Task: estimate the r2SCAN meta-GGA result for popovite (As<sub>2</sub>Cu<sub>5</sub>O<sub>10</sub>).
Answer: band gap pressure coefficient -17.6 meV/GPa, theoretical band-gap deformation potential dE_g/d ln V 1.32 eV, theoretical logarithmic volume derivative of the minimum direct bandgap 0.49 eV, slope of ln(magnetic moment) vs. ln(volume) 0.08 and bulk modulus under hydrostatic loading 74.8 GPa

Q: What does r2SCAN+U give for CaNi<sub>2</sub>O<sub>4</sub> [P2/c, No. 13]?
A: The band gap pressure coefficient is 1.9 meV/GPa, the theoretical band-gap deformation potential dE_g/d ln V is -0.27 eV, the theoretical logarithmic volume derivative of the minimum direct bandgap is -0.41 eV, the slope of ln(magnetic moment) vs. ln(volume) is 0.66 and the bulk modulus under hydrostatic loading is 137 GPa.